Simulation summary

Ac3GaO6 (space group Cmc21) by DFT-r2SCAN → electron effective mass 0.39 electron masses
vacancy-ordered double perovskite Rb₂ZrCl₆ (space group Fm3̄m) by r2SCAN+rVV10 → electron effective mass 2.31 electron masses
stishovite (SiO₂) by DFT-r2SCAN → electron effective mass 0.45 electron masses; vs measured: SiO2 (amorphous): electron mass 0.5 m_e (film, tunnelling effective mass, thermally grown thin oxide, Fowler-Nordheim tunnelling)
LuYS3 (space group Imm2) by r2SCAN+rVV10 → electron effective mass 0.46 electron masses
KTlSe2 (space group I-42d) by DFT-r2SCAN → electron effective mass 0.35 electron masses
hexagonal TlInS₂ (space group P6₃/mmc) by r2SCAN+rVV10 → electron effective mass 0.50 electron masses
rhombohedral Cd₃TeO₆ (space group R3̄) by r2SCAN+rVV10 → electron effective mass 0.25 electron masses
monoclinic Ge₂TeSe (space group P2₁/m) by r2SCAN+rVV10 → electron effective mass 0.25 electron masses
α-Hg₂MoO₄ (space group C2/c) by r2SCAN+rVV10 → electron effective mass 0.64 electron masses
rhombohedral InSCl (space group R3m) by DFT-r2SCAN → electron effective mass 0.57 electron masses
orthorhombic Li₃Au(OH)₂ (space group Pmmn) by r2SCAN+D4 → electron effective mass 0.52 electron masses
rhombohedral CuFeO₂ by r2SCAN+U → electron effective mass 1.81 electron masses
orthorhombic Ba₂TaO₃N (space group Immm) by DFT-r2SCAN → electron effective mass 0.31 electron masses
anti-Ruddlesden–Popper Ba₄As₂O by r2SCAN+rVV10 → electron effective mass 0.29 electron masses
wulfenite (PbMoO4) (space group I41/a) by DFT-r2SCAN → electron effective mass 1.17 electron masses
orthorhombic CoSCl (space group Pmmn) by r2SCAN+rVV10 → electron effective mass 0.55 electron masses
orthorhombic NaCuHfSe₃ (space group Cmcm) by DFT-r2SCAN → electron effective mass 0.55 electron masses
Pb3SnSe3I2 (space group R3m) by r2SCAN+rVV10 → electron effective mass 0.36 electron masses
rhombohedral YOCl by DFT-r2SCAN → electron effective mass 1.31 electron masses
rhombohedral Ac₂CCl₂ (space group R3̄m) by r2SCAN+rVV10 → electron effective mass 0.67 electron masses